DFT results

formula; symmetry; method; result
Sc3MgC; P63/mmc; r2SCAN; "average net Bader charge per Sc atom 1.24 e; average net Bader charge per Mg atom -1.33 e; average net Bader charge per C atom -2.38 e"
Ba3Rh2O7; I4/mmm; r2SCAN; "average net Bader charge per Ba atom 1.57 e; average net Bader charge per Rh atom 1.59 e; average net Bader charge per O atom -1.13 e"
RbTlHfS3; P2_1/m, no. 11; r2SCAN+rVV10; "average net Bader charge per Rb atom 0.80 e; average net Bader charge per Tl atom 0.56 e; average net Bader charge per Hf atom 2.25 e; average net Bader charge per S atom -1.21 e"
Y2NiRuZn; Imm2, no. 44; r2SCAN; "average net Bader charge per Y atom 1.54 e; average net Bader charge per Ni atom -1.08 e; average net Bader charge per Ru atom -1.64 e; average net Bader charge per Zn atom -0.37 e"
Ba3BeZr6Cl18; R-3c; r2SCAN+rVV10; "average net Bader charge per Ba atom 1.66 e; average net Bader charge per Be atom -1.32 e; average net Bader charge per Zr atom 1.64 e; average net Bader charge per Cl atom -0.75 e"
Ca2Pd6Bi; C2/m, no. 12; r2SCAN; "average net Bader charge per Ca atom 1.42 e; average net Bader charge per Pd atom -0.50 e; average net Bader charge per Bi atom 0.18 e"
C22H24Eu2O16; P-1, no. 2; r2SCAN+rVV10; "average net Bader charge per Eu atom 2.23 e; average net Bader charge per H atom 0.25 e; average net Bader charge per C atom 0.45 e; average net Bader charge per O atom -1.27 e"
SrIn(BF4)F2; P1, no. 1; r2SCAN+rVV10; "average net Bader charge per Sr atom 1.73 e; average net Bader charge per In atom 0.89 e; average net Bader charge per B atom 2.52 e; average net Bader charge per F atom -0.86 e"
nissonite (Cu2Mg2(PO4)2(OH)2·5H2O); -; r2SCAN+U+rVV10; "average net Bader charge per Cu atom 1.27 e; average net Bader charge per Mg atom 1.78 e; average net Bader charge per H atom 0.63 e; average net Bader charge per P atom 3.87 e; average net Bader charge per O atom -1.43 e"
TaWAl2; Pm; r2SCAN; "average net Bader charge per Ta atom 0.00 e; average net Bader charge per W atom -1.41 e; average net Bader charge per Al atom 0.71 e"
EuAuP; P6_3/mmc, no. 194; r2SCAN; "average net Bader charge per Eu atom 1.44 e; average net Bader charge per Au atom -0.66 e; average net Bader charge per P atom -0.78 e"
ZrRuSi; P-62m, no. 189; r2SCAN; "average net Bader charge per Zr atom 1.64 e; average net Bader charge per Ru atom -0.94 e; average net Bader charge per Si atom -0.70 e"